Computed values

Crystal & Functional & Minimum bond length from adsorbed-species carbon to surface iridium [Å] & Minimum bond length from adsorbed-species nitrogen to surface iridium [Å] & Length of the C–H bond in the adsorbed state [Å] & Length of the C–N bond in the adsorbed state [Å] \\
\hline
HCN adsorbed on the Ir(111) surface & rev-vdW-DF2 & 2.03 & 2.01 & 1.10 & 1.34 \\